Calculated properties

CuAuV2 (space group P4/mmm, #123) by MACE-MPA-0 (machine-learned potential) -> lowest zone-center optical phonon frequency (negative if imaginary) 81.32 cm-1
Cu2Ti3 (space group I4/mmm, #139), under an applied pressure of 2 GPa by HSE03 -> theoretical energy gap 0.00 eV
IBr (space group P21/c), at 2 GPa by DFT (LDA) -> volume per atom 29.9 Å3/atom
Zr2Sn2PtS10 (space group P-3m1) by TASK -> orientationally averaged effective hole mass (harmonic average) 2.023 m_0